DFT results

When K2ReCl3Br3 (R3m) ([0001]–[1-100] shear strain: +4.5%) is calculated with PW91, the maximum spin magnetic moment on a single atom is 2.509 μ_B.

We ran PET-OMAD-S+D3(BJ) (machine-learned potential) on BiSbS3 (R3m) and found that its mean atomic volume is 23.2 Å³ per atom.

We ran PET-MAD-S 1.6 (machine-learned potential) on CsCdClI2 (Pmmm) (+1% biaxial strain parallel to (010)) and found that its mean atomic volume is 37.9 Å³ per atom.

When SrAu5 (P6/mmm) is calculated with vdW-DF-cx, the electronic density of states at the Fermi level N(EF) is 0.347 states/eV per atom.